HSE06 on r2SCAN geometries predicts that an O atom (bonded to 2 In, 1 Ga and 1 Zn; 2.95 Å from the defect) at an O vacancy holding one H (charge +1; as H on metal; the missing O was bonded to 1 In, 1 Ga and 1 Zn; nearest metals Ga at 1.7 Å, Zn at 2.1 Å, In at 2.3 Å, Zn at 2.8 Å and Zn at 3.0 Å) in a-InGaZnO₄ (remark: such values missed their lab check; a learned potential made the glass) has a ¹⁷O quadrupolar coupling constant C_Q of 3.51 MHz.